Computed values

Q: What does HSE06 ΔSCF on r²SCAN+rVV10 geometries give for a B atom (bonded to 3 F, and to O of the surface) of intact adsorbed BF3 on bare monoclinic HfO2(001) (coverage 0.95 per nm²) (remark: its lab check passed, but had no case like this; the surface is metastable, as it has a lower form; partly dissociated, with a bond stretched by over 18%; at best metastable, as a reacted form is lower; a bond of the surface opens)?
A: The BE(B 1s) relative to E_vac of the surface prior to adsorption (single-line experimental calibration) is 200.04 eV.

Q: What does PBEsol ΔSCF on r²SCAN+rVV10 geometries give for a B atom (bonded to 3 Cl, and to N of the surface) of intact adsorbed BCl3 on NH2/NH-terminated β-Si3N4(10-10) with 4.5 NH2 nm⁻² and 4.5 NH nm⁻² (coverage 0.76 per nm²) (remark: its lab check passed, but had no case like this)?
A: The BE(B 1s) relative to E_vac of the surface prior to adsorption (single-line experimental calibration) is 197.12 eV.

Q: What does PBEsol ΔSCF on r²SCAN+rVV10 geometries give for a B atom (in BCl2; bonded to 2 Cl, and to C of the surface) of reacted BCl3 (split into BCl2 (on C) and Cl (on C)) on (2×1)-reconstructed bare diamond(100) surface with unbuckled dimers (coverage 0.99 per nm²) (remark: its lab check passed, but had no case like this; other products may be lower; less sure, as electrons probably drifted into a level that the hole pulls down)?
A: The BE(B 1s) relative to E_vac of the surface prior to adsorption (single-line experimental calibration) is 197.49 eV.

Q: What does HSE06 ΔSCF on r²SCAN+rVV10 geometries give for a B atom (in BCl2; bonded to 2 Cl, and to 2 O of the surface) of the adsorbed product of the step O-H* + BCl3 → O-BCl2* + HCl on surface-hydroxylated m-ZrO2(-111) (4.5 OH_br/nm²) (coverage 0.75 per nm²) (remark: its lab check passed, but had no case like this; the product may have lower forms)?
A: The BE(B 1s) relative to E_vac of the surface prior to adsorption (single-line experimental calibration) is 196.88 eV.

Q: What does PBEsol ΔSCF on r²SCAN+rVV10 geometries give for a B atom (in B2H5; bonded to 4 H and B) of reacted B2H6 (split into B2H5 (on O) and H (on Ga)) on clean (010) surface of β-Ga2O3 (coverage 0.73 per nm²) (remark: its lab check passed, but had no case like this; the surface is metastable, as it has a lower form; other products may be lower)?
A: The BE(B 1s) relative to E_vac of the surface prior to adsorption (single-line experimental calibration) is 195.59 eV.

Q: What does r²SCAN ΔSCF on r²SCAN+rVV10 geometries give for a B atom (in BH2; bonded to 2 H, and to 3 Co of the surface) of the adsorbed product of the step BH3 → BH2* + H* on pristine cobalt (0001) substrate (coverage 1.19 per nm²) (remark: its lab check passed, but had no case like this; the product may have lower forms)?
A: The E_B(B 1s) (E_F = 0, calibrated to one experimental line) is 188.03 eV.